Calculated properties

We ran r2SCAN+rVV10 on the (110) surface of Er3Cu3Sb4 (I-43d) and found that its specific surface energy is 1.32 J/m2.
When the trigonal NiCu₂(011̄2) surface (P3̄m1) (spin polarization neglected) is calculated with PBEsol, the specific surface energy is 2.11 J/m2.